Task: estimate the SevenNet-l3i5 (machine-learned potential) result for Sr2GeO4 (Ama2).
Answer: E_f -2.5 eV atom⁻¹